DFT results

According to r2SCAN meta-GGA, Sc3PtC4 (Immm) has a computed band gap of 0.00 eV. According to r2SCAN meta-GGA, ScZr2Co3 (P-3m1) has a plasma frequency ω_p of 3.92 eV, a root mean square (RMS) electron velocity on the Fermi surface of 4.77 ×10⁵ m/s, a resistivity–mean free path product (ρλ) of 15.9 ×10⁻¹⁶ Ω m², a minimum plasma frequency of 3.80 eV, a Drude plasma energy (maximum over directions) of 3.97 eV and a product of bulk resistivity and mean free path (ρ_0λ) along the optimal axis of 15.4 ×10⁻¹⁶ Ω m². At the r2SCAN shifted to the HSE06 gap level, SrTiV2O8 (P-3m1) shows an energy at which direct absorption first reaches 1 per micrometre of 4.12 eV, a computed optical absorption onset relative to E_g of 0.36 eV, an energy at which direct absorption first reaches 10 per micrometre of 4.20 eV, an absorption coefficient at 589 nm from direct transitions of 0.00 per μm and a η_max of an ideal 0.5 μm thick solar cell (direct transitions only) of 0.0 %. According to r2SCAN+rVV10, InSn4Se5 (Immm) has an average Bader charge of In of 0.86 e, an average Bader charge of Sn of 0.92 e and an average Bader charge of Se of -0.91 e. At the r2SCAN meta-GGA level, TiPt9Zn2 (P4/mmm) shows an optical dielectric constant (real part, 633 nm) of 3.9 and an imaginary part of the dielectric function at 633 nm of 47. At the HSE06 hybrid DFT level, Ce2N2Se (P-3m1) shows a computed band gap of 1.90 eV. According to r2SCAN with spin–orbit coupling, Cs3NbTeS3 (R3m) has a r2SCAN+SOC band gap of 2.40 eV. At the HSE06 hybrid DFT level, LiSm2FeO6 (R-3) (remark: 4f moments left out) shows a highest Fe on-site moment magnitude within atom-centered spheres of 2.66 Bohr magnetons.